* Sc-Ni-Cu compound Sc₃Ni₂Cu [P4/mmm, tetragonal]: r2SCAN L* 65, CIELAB a* (+ red, − green) 3, CIELAB b* 0.00, chroma in the CIE L*a*b* colour space 3
* gallium germanide (Ga₃Ge) [P4/mmm, tetragonal]: r2SCAN L* 95, CIELAB a* (+ red, − green) 1, CIELAB b* -2, chroma in the CIE L*a*b* colour space 2
* Pd-Au-Zn compound Pd₃AuZn₈ [C2/m, monoclinic]: r2SCAN L* 81, CIELAB a* (+ red, − green) 2, CIELAB b* 10, chroma in the CIE L*a*b* colour space 10
* Ti5Ir4In [P4/mmm]: r2SCAN L* 79, CIELAB a* (+ red, − green) -2, CIELAB b* 0.00, chroma in the CIE L*a*b* colour space 2
* Sc-Hf-Pd compound Sc₅HfPd₄ [P4/mmm, tetragonal]: r2SCAN L* 75, CIELAB a* (+ red, − green) 8, CIELAB b* 15, chroma in the CIE L*a*b* colour space 17
* ordered Mg₀.₅Zn₁.₅IrGe [P3m1, trigonal]: r2SCAN L* 74, CIELAB a* (+ red, − green) 2, CIELAB b* -3, chroma in the CIE L*a*b* colour space 4
* Sc2Rh2Ga3 [C2/m]: r2SCAN L* 74, CIELAB a* (+ red, − green) 2, CIELAB b* 1, chroma in the CIE L*a*b* colour space 2
* Ba-Ag-Sn compound BaAg₅Sn₂ [Immm, orthorhombic]: r2SCAN L* 81, CIELAB a* (+ red, − green) 0.00, CIELAB b* 12, chroma in the CIE L*a*b* colour space 12
* Hf2CoNi [P4/mmm]: r2SCAN L* 73, CIELAB a* (+ red, − green) 0.00, CIELAB b* 4, chroma in the CIE L*a*b* colour space 4
* Ba2PdAuIn4 [Amm2]: r2SCAN L* 77, CIELAB a* (+ red, − green) -1, CIELAB b* 1, chroma in the CIE L*a*b* colour space 2
* Ag-In-Sn compound Ag₈InSn₂ [C2/m, monoclinic]: r2SCAN L* 86, CIELAB a* (+ red, − green) -1, CIELAB b* 1, chroma in the CIE L*a*b* colour space 1
* calcium nickel rhodium arsenide (CaNiRhAs₂) [P4/nmm, tetragonal]: r2SCAN L* 78, CIELAB a* (+ red, − green) -2, CIELAB b* 13, chroma in the CIE L*a*b* colour space 13
* La-Ag-In compound La₅Ag₄In [P4/mmm, tetragonal]: r2SCAN L* 78, CIELAB a* (+ red, − green) -2, CIELAB b* 4, chroma in the CIE L*a*b* colour space 5
* Ta2Fe3Rh [P63/mmc]: r2SCAN L* 82, CIELAB a* (+ red, − green) 0.00, CIELAB b* 4, chroma in the CIE L*a*b* colour space 4
* Y-Ir-Ag compound Y₂IrAg [P4/mmm, tetragonal]: r2SCAN L* 70, CIELAB a* (+ red, − green) 1, CIELAB b* 9, chroma in the CIE L*a*b* colour space 9
* Fe-Co compound FeCo [Cmmm, orthorhombic]: r2SCAN L* 77, CIELAB a* (+ red, − green) 0.00, CIELAB b* 1, chroma in the CIE L*a*b* colour space 1